rhombohedral TiW [R3̄m]; PBE; E_f 0.25 eV/atom
orthorhombic ordered BaSi₁.₅Ge₀.₅ [Imm2], under uniaxial strain of +3% in the [010] direction, other dimensions fixed; PBEsol; density of states N(E) averaged over approximately EF ± 0.2 eV 0.329 states/eV per atom; strain energy 5.145 meV/atom; uniaxial stress (tension positive) 2.189 GPa
anatase-type zirconia, +3% [001] uniaxial strain; PET-OMat-S+D3(BJ) (machine-learned potential); strain energy 5.151 meV/atom; uniaxial stress (tension positive) 3.805 GPa
rhombohedral NiPd [R3̄m]; PBEsol; volume 12.7 Å^3/atom
cubic perovskite potassium niobate, -0.75% (110) biaxial strain; PBE; crystallographic density Dx 4.630 g/cc; average nearest-neighbor distance 2.168 Å; shortest Nb–X distance (X in the first shell) 1.998 Å; maximum distance from Nb to its first-shell neighbors 2.010 Å; strain component in the direction normal to (110) 0.495 % [experimental value: unstrained KNbO3 (cubic perovskite, Pm-3m): density = 4.634 g/cm³ (calculated from crystal structure)]
cubic HfSiO₄ (hafnium silicate) [F4̄3m], -1.6% (001) biaxial strain; PBE; strain energy 2.944 meV/atom; average in-plane stress (tensile positive) -1.204 GPa
rhombohedral ordered Sn₀.₃Ge₀.₆Si₀.₁ [R3m]; GFN1-xTB (tight binding); bulk modulus K 66 GPa
hexagonal ordered MnSe₀.₅Te₀.₅ [P6̄m2]; LDA; lowest zone-center optical phonon frequency (negative if imaginary) 104.4 cm⁻¹
trigonal In₂AlN₃ [P3m1]; GW (G0W0 from LDA); calculated VBM–CBM gap 0.94 eV
Li2TaAsO6 [R3]; PBE; volume 9.8 Å^3/atom
trigonal W₂NbCrN₄ [P3m1]; r²SCAN; volume 9.8 Å^3/atom
BaGd2B18 [P4/mmm]; PBE+U; unit-cell edge length a 4.157 Å; lattice parameter c 12.48 Å
orthorhombic Mg₂CdAsP [Pmm2]; PBEsol; maximum distance from As to its first-shell neighbors 2.787 Å
rhombohedral NbMoCSi [R3m]; r²SCAN; unit-cell edge length a 3.129 Å; lattice parameter c 19.28 Å; crystallographic density Dx 6.974 g/cc; average nearest-neighbor distance 2.272 Å; shortest C–X distance (X in the first shell) 2.114 Å; maximum distance from C to its first-shell neighbors 2.174 Å
tetragonal Sr₂TiSnO₆ [I4/m], -0.5% (001) biaxial strain; PBEsol (remark: doubtful); orientationally averaged effective hole mass (harmonic average) 1.797 m₀
rhombohedral BaTi₂HfO₆ [R32]; PBE; volume 12.5 Å^3/atom